Computed values

We ran rVV10 on Sb2S2Se (R-3m) (at 3 GPa) (remark: without LO-TO splitting) and found that its highest-frequency Γ mode without LO–TO splitting is 273 cm^-1.
When Mg2SiSe4 (I-42m) is calculated with r²SCAN, the lowest optical phonon frequency at Γ (imaginary shown as negative) is 64.12 cm^-1, the average electronic part of the relative permittivity is 4.560, the long-wavelength refractive index n_∞ averaged over polarisation directions is 2.135 and the Δn (n_e − n_o) is 0.013.
When Ta₄Cr₃ (P6/mmm) is calculated with BEEF-vdW, the N(E) within ~0.2 eV of E_F is 0.805 states/eV per atom, the isotropic shear modulus μ (Hill approximation) is 81.54 GPa, the Young's modulus E in the Hill approximation is 217.7 GPa, the single-crystal elastic constant C11 is 344.5 GPa, the single-crystal elastic constant C12 is 191.2 GPa and the single-crystal elastic constant C13 is 134.4 GPa.
We ran r²SCAN0 on SnHg₂ZnTe₄ (Pmm2) and found that its V/N is 35.2 Å3/atom.
When HfTaC₂ (P4/mmm) is calculated with r²SCAN (remark: doubtful: it includes the strain energy of another functional's geometry), the E_form is -0.97 eV per atom.
We ran PET-OMat-S (machine-learned potential) on cubic Cs2NaAlF6 (Fm-3m) (remark: without LO-TO splitting) and found that its highest-frequency Γ mode without LO–TO splitting is 498 cm^-1.
When InGaSSe (R3m) is calculated with vdW-DF3-opt1, the average electron effective mass is 0.11 m_0.
When HfW₂MoSi₄ (Pm) is calculated with r²SCAN, the E_form is -0.26 eV per atom.
When ordered AlAs₀.₂₅Sb₀.₇₅ (P3m1) is calculated with DFT-LDA, the single-crystal elastic constant C13 is 28.92 GPa, the single-crystal elastic constant C33 is 126.3 GPa, the single-crystal elastic constant C44 is 26.71 GPa, the Poisson's ratio (Hill) is 0.265, the calculated Vickers hardness (empirical relation) is 4.992 GPa and the v_L (polycrystal) is 4.939 km/s.
We ran r²SCAN on TlSe-type In₀.₅Ga₀.₅Te (I4/mcm) (at 1 GPa) (remark: without LO-TO splitting) and found that its highest-frequency Γ mode without LO–TO splitting is 228 cm^-1.
When CrRh₂ (P6₃/mmc) (-1% biaxial strain in the (11-20) plane) is calculated with HSE, the V/N is 12.6 Å3/atom.
We ran r²SCAN on ZnN₂ (C2/m) and found that its mean nearest-neighbor separation is 1.589 Å, its lattice parameter a is 2.789 Å, its b lattice parameter is 4.830 Å, its conventional unit-cell parameter β is 90.06 deg and its average distance from the Zn site to its 10 nearest neighbors is 2.918 Å.
We ran MS-B86bl on In₂CuAu (Amm2) (remark: doubtful: it includes the strain energy of another functional's geometry) and found that its E_form is -0.04 eV per atom.
We ran HISS on AlB₂AsPSb (Cm) (remark: doubtful) and found that its average electron effective mass is 0.43 m_0.
We ran MS0 on ordered Pd₂Ge₀.₅Si₀.₅ (P4/mmm) (remark: doubtful) and found that its N(E) within ~0.2 eV of E_F is 0.316 states/eV per atom.
When ScAgTe₂ (P4̄m2) is calculated with DFT-LDA, the E_form is -0.71 eV per atom.